cubic Li4Zn4As3P [P-43m, no. 215] | PET-OMat-S (machine-learned potential) | bulk modulus B0: 65 GPa
hexagonal HfMoN2 (hafnium molybdenum nitride) [P-6m2, no. 187] | PET-OMAD-S (machine-learned potential) | bulk modulus B0: 289 GPa
rhombohedral Na2TaNbO6 (sodium tantalum niobium oxide) [R3, no. 146] | MACE-MPA-0 (machine-learned potential) | bulk modulus B0: 111 GPa
Sr3CaSi8 [C222] | PET-OMAD-S (machine-learned potential) | bulk modulus B0: 57 GPa
orthorhombic Al3N2P [Imm2, no. 44] | MACE-MPA-0+D3(BJ) (machine-learned potential) | bulk modulus B0: 154 GPa
trigonal intermetallic Ni2GaAl2 [P3m1, no. 156] | LDA | bulk modulus B0: 157 GPa
orthorhombic K2LiP (potassium lithium phosphide) [Cmcm, no. 63] | GGA-PBE | bulk modulus B0: 18 GPa
tetragonal Na2SbPN4 [I-4, no. 82] | LDA | bulk modulus B0: 96 GPa
InGaSeTe [R3m] | PBE+D3(BJ) | bulk modulus B0: 27 GPa
cubic BaTiO3 | PET-OMAD-S (machine-learned potential) | bulk modulus B0: 171 GPa; vs lab value: bulk modulus 200 GPa (cubic perovskite)
monoclinic Li3Al2GaO6 (lithium aluminum gallium oxide) [C2/m, no. 12] | MACE-MPA-0 (machine-learned potential) | bulk modulus B0: 151 GPa
monoclinic ZrSnS2Se2 [P2/m, no. 10] | LDA | bulk modulus B0: 41 GPa
orthorhombic ScZr3N (scandium zirconium nitride) [Cmcm, no. 63] | PET-OMat-S (machine-learned potential) | bulk modulus B0: 99 GPa
rhombohedral GaAl4P3Sb2 [R3m, no. 160] | SevenNet-0+D3(BJ) (machine-learned potential) | bulk modulus B0: 66 GPa
orthorhombic intermetallic FePtPdNi [Pmmm, no. 47] | PET-OMat-S (machine-learned potential) | bulk modulus B0: 141 GPa
hexagonal ordered GaTe0.5Se0.5 [P63mc, no. 186] | PET-MAD-S 1.6+D3(BJ) (machine-learned potential) | bulk modulus B0: 29 GPa